[r2SCAN on r2SCAN+rVV10 geometries] a free-standing (101) film of 6 cation layers cut from tetragonal (P42/nmc) Hf0.5Zr0.5O2, indexed on a 3.6 × 3.6 × 5.2 Å cell, Hf and Zr in alternate planes, with 2 H2O taken up on each face, doped with 1 La for Hf and 1 interstitial H per 45 Å² cell, dopants in the outermost cation layer at the face with the higher vacuum level before doping (remark: the same calculation in r2SCAN+rVV10 missed its lab check): segregation energy from the film's middle (negative if favorable) = -1.551 eV per La